Computed values

| crystal | case | functional | remark | ¹⁷O NMR quadrupolar coupling parameter C_Q [MHz] |
|---|---|---|---|---|
| a-InGaZnO4 | O atom (bonded to 2 In and 1 Ga; 3.13 Å from the defect) at interstitial H (charge -1; as H on metal; nearest metals Zn at 1.6 Å, Ga at 1.9 Å, Zn at 2.7 Å, Zn at 3.0 Å and Zn at 3.6 Å) | HSE06 on r²SCAN geometries | such values missed their lab check; a learned potential made the glass; usually not the lowest form at this charge; the sign means little, as η is near 1 | 4.27 |